product complex of the gas-phase protolysis MnCp2 + HBr → MnCpBr + CpH, sextet | ωB97X-D3(BJ) (remark: a ground state's spin is unsure) | entropy relative to the separated reactants at 298 K and 1 bar -128.0 J/(mol K)
product complex for the gas-phase ligand-exchange reaction PtF₆ + In(CH₃)₃ → Pt(CH₃)F₅ + In(CH₃)₂F, spin multiplicity 3 | ωB97X-D3(BJ) | entropy relative to the separated reactants at 298 K and 1 bar -113.6 J/(mol K) | F-In distance (shortest additional bond between the two reactants) 2.00 Å | F-In Mayer bond order (shortest additional bond between the two reactants) 0.70 | F-In distance (longest additional bond between the two reactants) 2.13 Å | F-In Mayer bond order (longest additional bond between the two reactants) 0.42 | Σq_Hirshfeld (atoms of reactant 1) -1.08 e
the reactant complex of the gas-phase ligand exchange Hf(N(CH3)2)3Cp + SiH2Cl2 → Hf(N(CH3)2)2CpCl + SiH2ClN(CH3)2, singlet | ωB97X-D3(BJ) | entropy relative to the separated reactants at 298 K and 1 bar -222.8 J/(mol K) | bond length d_Hf–Si of the additional bond between the two reacting species 3.09 angstrom | Mayer bond order (MBO) of the additional Hf–Si bond linking the reactants 0.19 | bond length d_Hf–H of the additional bond between the two reacting species 2.03 angstrom | Mayer bond order (MBO) of the additional Hf–H bond linking the reactants 0.36 | Σq_Hirshfeld (atoms of reactant 1) 0.26 e
an intermediate of the gas-phase protolysis SiCl(NH2)3 + NH3 → Si(NH2)4 + HCl, singlet, whose only reacting bonds are the old H-N and the new Si-N | ωB97X-D3(BJ) | entropy relative to the separated reactants at 298 K and 1 bar -155.9 J/(mol K) | Σq_Hirshfeld (atoms of reactant 1) -0.28 e
reactant complex of the gas-phase abstraction Cu(P(CH3)3)Cp + H → Cu(P(CH2)(CH3)2)Cp + H2, S = 1/2 | ωB97X-D3(BJ) | entropy relative to the separated reactants at 298 K and 1 bar -90.5 J/(mol K) | bond length d_Cu–H of the additional bond between the two reacting species 1.56 angstrom | Mayer bond order (MBO) of the additional Cu–H bond linking the reactants 0.87 | Σq_Hirshfeld (atoms of reactant 1) 0.22 e | fragment spin population of reactant 1 0.80
product complex of the gas-phase abstraction MoO2(acac)2 + OH → MoO2(CH3C(O)CHC(CH2)O)(acac) + H2O, doublet; acac: acetylacetonate | ωB97X-D3(BJ) | entropy relative to the separated reactants at 298 K and 1 bar -120.7 J/(mol K) | Σq_Hirshfeld (atoms of reactant 1) 0.17 e | fragment spin population of reactant 1 1.00
the reactant complex of the gas-phase abstraction Zn(C2H5)2 + NH2 → Zn(C2H4)(C2H5) + NH3, doublet | ωB97X-D3(BJ) | entropy relative to the separated reactants at 298 K and 1 bar -121.4 J/(mol K) | bond length d_Zn–N of the additional bond between the two reacting species 1.83 angstrom | Mayer bond order (MBO) of the additional Zn–N bond linking the reactants 0.98 | Σq_Hirshfeld (atoms of reactant 1) 0.30 e | fragment spin population of reactant 1 0.98
intermediate of the gas-phase silylation Ir(hfac)(CO)2 + SiH4 → Ir(SiH3)(CO)2 + Hhfac, singlet, whose only reacting bonds are the old Ir-O and the new Ir-Si; Hhfac: hexafluoroacetylacetone (enol), hfac: hexafluoroacetylacetonate | ωB97X-D3(BJ) | entropy relative to the separated reactants at 298 K and 1 bar -131.2 J/(mol K) | bond length d_Ir–H of the additional bond between the two reacting species 1.61 angstrom | Mayer bond order (MBO) of the additional Ir–H bond linking the reactants 0.82 | Σq_Hirshfeld (atoms of reactant 1) 0.09 e
reactant complex of the gas-phase ligand exchange Al(CH3)2Cl + Si(CH3)3(N(CH3)2) → Al(N(CH3)2)(CH3)Cl + Si(CH3)4, 2S+1 = 1 | ωB97X-D3(BJ) | entropy relative to the separated reactants at 298 K and 1 bar -218.4 J/(mol K) | Σq_Hirshfeld (atoms of reactant 1) -0.32 e
reactant complex of the gas-phase oxidative addition Ir(hfac)(CO) + H2O → IrH(hfac)(OH)(CO), singlet; hfac: hexafluoroacetylacetonate | ωB97X-D3(BJ) | entropy relative to the separated reactants at 298 K and 1 bar -144.6 J/(mol K) | Σq_Hirshfeld (atoms of reactant 1) -0.27 e
gas-phase reactant complex (RC) in which CH₃CH(CH₃)OH meets Pt(acac)2 ahead of protolytic exchange to Pt(CH₃CH(CH₃)O)(acac) + Hacac, singlet; Hacac: acetylacetone (enol), acac: acetylacetonate | ωB97X-D3(BJ) | entropy relative to the separated reactants at 298 K and 1 bar -158.5 J/(mol K) | Σq_Hirshfeld (atoms of reactant 1) 0.08 e
the product complex of the gas-phase ligand exchange Cu(dmap)2 + BCl3 → Cu(dmap)Cl + BCl2OCH(CH2N(CH3)2)(CH3), doublet; dmap: 1-dimethylamino-2-propoxide | ωB97X-D3(BJ) | entropy relative to the separated reactants at 298 K and 1 bar -188.0 J/(mol K) | Σq_Hirshfeld (atoms of reactant 1) 0.60 e | fragment spin population of reactant 1 0.93